DFT results

We ran optB86b-vdW on r2SCAN geometries on Mo impurity in IrO2 in P42/mnm (chemical potentials bounded by the elemental phases or spontaneous vacancy formation, competing compounds not considered) (remark: the same calculation in r2SCAN missed its lab check; this route is in doubt) and found that its equilibrium activation energy for diffusion by the Ir vacancy mechanism, relative to its most stable site (Ir-rich limit) is 6.76 eV and its activation energy for Ir-vacancy-mediated diffusion at equilibrium under O-rich conditions, referenced to the most stable site is 3.92 eV.